Computed values

PrYbSe3 (space group Cmcm, No. 63) was studied in DFT-HSE06 (remark: 4f levels left out), where its calculated Eg^dir equals 1.20 eV.